## neutral Ge–Si bond hydrolysis in GeH2(OH)–SiH3 (SiGe cluster model) in water, 3 additional explicit water molecules, pure water, direct pathway without an adduct
ωB97M-V/C-PCM//B3LYP-D4 results
remark: this method missed its lab check; in ωB97M-V/SMD it lies below a neighboring minimum, so is no barrier from that side
relative Gibbs energy of TS2 (2 H transfers, 25 °C, separated reactants = 0): 157.8 kJ mol⁻¹